We ran r²SCAN+D3(BJ) on tetragonal TiZrCaSrO6 (I-4, No. 82) (remark: doubtful: the cell and its end members may not have kept one structure) and found that its energy of mixing from Sr2ZrTiO6 and Ca2ZrTiO6 in the I4/m structure is 2.735 meV/atom.